First-principles data

With HISS, we obtain for Ni1 Pd2 Rh7 in C2 a theoretical band gap of 0.00 eV.